Computed values

1. γ-TiCu [P4/nmm], (100) surface, 4.7 Å film: RPBE work function 3.50 eV
2. orthorhombic MgSiN2 [#33], (010) face, 16.2 Å thin film: PBE0@PBE electron affinity 1.73 eV
3. MnP2SnS6 [#5]: rev-vdW-DF2 lattice constant a 6.302 Å, lattice constant b 10.96 Å, lattice constant c 6.785 Å, density 3.178 g/cm³, mean distance to the nearest neighbour 2.191 Å, β of the conventional cell 107.5 °
4. PbTlI3 [#63], Se incorporated on the I sublattice (Se(I)) (site 1 of 2), with 8.33% selenium: DFT (PBEsol) (remark: doubtful) net spin moment of the cell 0.245 μB, largest spin moment on one atom 0.057 μB
5. GaIn2P2As [#44], (010) face, 8.2 Å thin film: PET-OMAD-S+D3(BJ) (machine-learned potential) surface energy 0.94 J/m2
6. Zn8Se2TeS5 [#6]: PET-MAD-S 1.6 (machine-learned potential) transverse speed of sound in a polycrystal 2.584 km/s, elastic Debye temperature 309.4 K
7. zinc-blende AlN, (110) face, 9.3 Å thin film: MACE-MPA-0+D3(BJ) (machine-learned potential) surface energy 2.65 J/m2
8. Ge2SSe, nanosheet: DFT (r2SCAN) ionization energy 4.41 eV
9. SnPbSe3 [#160], nanosheet, 3-layer-thick film: rev-vdW-DF2 mean distance to the nearest neighbour 2.805 Å, height between the outermost atoms 26.68 Å, mean spacing of the layers 9.743 Å
10. SnZn2Na4GeO8 [#2]: DFT (PBE) (remark: doubtful) hole mass (harmonic mean over directions) 2.056 m_e
11. MoW3 [#65]: r2SCAN+SOC formation energy 0.01 eV/atom
12. ThFe4Al8 [C2/m], neutral Fe-on-Al antisite (14-fold site), 26-atom cell: DFT (PBEsol) (remark: doubtful: it relaxed to a cell whose proportions differ from the given one's by over 8%) density of states within about 0.4 eV of the Fermi level 0.643 states/eV per atom, spin polarisation near the Fermi level -30.82 %, net spin moment of the cell 13.5 μB, largest spin moment on one atom 2.311 μB
13. K2AgBi [Cmcm]: DFT (PBEsol) formation energy -0.33 eV/atom
14. TiSi2 [C2/c], Al substituting for Si (12-fold site), 1 in 20: DFT (PBEsol) density of states within about 0.4 eV of the Fermi level 0.274 states/eV per atom
15. Mg3Sb2 [#164], neutral Mg vacancy (V(Mg)) (6-fold site), 45 atoms/cell: r2SCAN+D3(BJ) calculated widest gap near the Fermi level 0.561 eV, calculated gap between filled and empty levels 0.000 eV; vs lab value: undoped Mg3Sb2 (α, P-3m1): band gap = 0.82 eV (298 K)
16. RuBr3 [#193], Te incorporated on the Br sublattice (Te(Br)), site fraction 1/18: r2SCAN+rVV10 density of states within about 0.4 eV of the Fermi level 0.541 states/eV per atom